First-principles data

According to vdW-DF-cx, a Cd substitutional on Ga (site 2 of 2) in ScGa2AlO6 [#146] (site fraction 1/8) (remark: doubtful) has a net spin magnetisation per cell of 1 μ_B.